At the the study of doping limits (r2SCAN, against HSE06's band edges) level, chalcopyrite CuAlS2 [I-42d] shows a p-type Fermi-level pinning energy above the valence-band maximum of -0.27 eV, an n-type doping limit below the CBM of 1.47 eV and a lower of the n-type and p-type doping limits of -0.27 eV.
According to the study of doping limits (r2SCAN, against HSE06's band edges), β-BiTaO$_{4}$ has a p-type Fermi-level pinning energy above the valence-band maximum of 1.04 eV.
According to the study of doping limits (r2SCAN, against HSE06's band edges), tin iridium sulfide (SnIrS) [P2$_{1}$/c, No. 14] has a p-type Fermi-level pinning energy above the valence-band maximum of -0.52 eV and an n-type doping limit below the CBM of -0.56 eV.
According to the study of doping limits (r2SCAN, against HSE06's band edges), zinc aluminum telluride (Zn$_{3}$Al$_{2}$Te$_{6}$) [C2, No. 5] has a p-type Fermi-level pinning energy above the valence-band maximum of 0.35 eV and an n-type doping limit below the CBM of 0.775 eV.
According to the study of doping limits (r2SCAN+rVV10, against HSE06's band edges), Cu2ZnSiSeS3 [Pc] has a p-type Fermi-level pinning energy above the valence-band maximum of 0.32 eV, an n-type doping limit below the CBM of 1.74 eV and a lower of the n-type and p-type doping limits of 0.32 eV.
At the the study of doping limits (r2SCAN+rVV10, against HSE06's band edges) level, CaGeSe$_{2}$ [R-3m, No. 166] shows a p-type Fermi-level pinning energy above the valence-band maximum of 0.12 eV and an n-type doping limit below the CBM of 1.358 eV.
According to the study of doping limits (r2SCAN, against HSE06's band edges), strontium tin nitride (Sr$_{5}$Sn$_{2}$N$_{6}$) [C2/c, No. 15] has a p-type Fermi-level pinning energy above the valence-band maximum of 1.68 eV.
At the the study of doping limits (r2SCAN, against HSE06's band edges) level, orthorhombic Y2TiO5 [Pnma] shows a p-type Fermi-level pinning energy above the valence-band maximum of 1.39 eV.
At the the study of doping limits (r2SCAN+rVV10, against HSE06's band edges) level, Ga$_{4}$SnSb$_{2}$Te [I-4, No. 82] shows a p-type Fermi-level pinning energy above the valence-band maximum of 0.09 eV, an n-type doping limit below the CBM of 0.49 eV and a lower of the n-type and p-type doping limits of 0.09 eV.
According to the study of doping limits (r2SCAN, against HSE06's band edges), cubic Y$_{2}$O$_{3}$ [Ia-3, No. 206] has a p-type Fermi-level pinning energy above the valence-band maximum of 0.64 eV and an n-type doping limit below the CBM of 0.02 eV.
At the the study of doping limits (r2SCAN+rVV10, against HSE06's band edges) level, ordered K$_{0.5}$Li$_{0.5}$Te [Pnma, No. 62] shows a p-type Fermi-level pinning energy above the valence-band maximum of -0.31 eV.
At the the study of doping limits (r2SCAN, against HSE06's band edges) level, magnesium indium sulfide (Mg$_{3}$In$_{2}$S$_{6}$) [C2/m, No. 12] shows a p-type Fermi-level pinning energy above the valence-band maximum of 1.21 eV and an n-type doping limit below the CBM of 0.35 eV.
According to the study of doping limits (r2SCAN+rVV10, against HSE06's band edges), BiSb$_{3}$Te$_{6}$ [Cm, No. 8] has a p-type Fermi-level pinning energy above the valence-band maximum of -0.42 eV and an n-type doping limit below the CBM of 0.16 eV.
According to the study of doping limits (r2SCAN, against HSE06's band edges), Ag$_{2}$GeS$_{3}$ [Cmc2$_{1}$, No. 36] has a p-type Fermi-level pinning energy above the valence-band maximum of -0.19 eV.
According to the study of doping limits (r2SCAN, against HSE06's band edges), barium zinc oxide (BaZn$_{2}$O$_{3}$) [Cmc2$_{1}$, No. 36] has a p-type Fermi-level pinning energy above the valence-band maximum of 0.44 eV and an n-type doping limit below the CBM of 0.27 eV.
At the the study of doping limits (r2SCAN+rVV10, against HSE06's band edges) level, strontium gallium aluminum telluride (SrGaAlTe$_{4}$) [I222, No. 23] shows a p-type Fermi-level pinning energy above the valence-band maximum of 0.26 eV and an n-type doping limit below the CBM of -0.09 eV.
At the the study of doping limits (r2SCAN, against HSE06's band edges) level, Ca$_{2}$Ga$_{2}$O$_{2}$Se$_{3}$ [Pbcn, No. 60] shows a p-type Fermi-level pinning energy above the valence-band maximum of 0.84 eV.
According to the study of doping limits (r2SCAN, against HSE06's band edges), magnesium zinc oxide (Mg$_{2}$ZnO$_{3}$) [Cmc2$_{1}$, No. 36] has a p-type Fermi-level pinning energy above the valence-band maximum of 0.21 eV and an n-type doping limit below the CBM of -0.805 eV.
According to the study of doping limits (r2SCAN+rVV10, against HSE06's band edges), Sm$_{2}$(CN$_{2}$)$_{3}$ [R-3c, No. 167] has a p-type Fermi-level pinning energy above the valence-band maximum of 2.11 eV.
At the the study of doping limits (r2SCAN, against HSE06's band edges) level, HgInAsSe [R3m, No. 160] shows a p-type Fermi-level pinning energy above the valence-band maximum of 0.77 eV.
According to the study of doping limits (r2SCAN+rVV10, against HSE06's band edges), bismuth scandium sulfide (BiScS$_{3}$) [Pnma, No. 62] has a p-type Fermi-level pinning energy above the valence-band maximum of 0.23 eV, an n-type doping limit below the CBM of 0.17 eV and a larger of the n-type and p-type doping limits of 0.23 eV.
At the the study of doping limits (r2SCAN, against HSE06's band edges) level, stannite-type CuZn$_{2}$InS$_{4}$ shows a p-type Fermi-level pinning energy above the valence-band maximum of 0.43 eV, an n-type doping limit below the CBM of 0.43 eV and a larger of the n-type and p-type doping limits of 0.43 eV.
At the the study of doping limits (r2SCAN, against HSE06's band edges) level, LaB$_{3}$O$_{6}$ [C2/c, No. 15] shows a p-type Fermi-level pinning energy above the valence-band maximum of 1.28 eV.
According to the study of doping limits (r2SCAN+rVV10, against HSE06's band edges), ZnAlSbTe [P3m1, No. 156] has a p-type Fermi-level pinning energy above the valence-band maximum of 0.22 eV and an n-type doping limit below the CBM of 0.91 eV.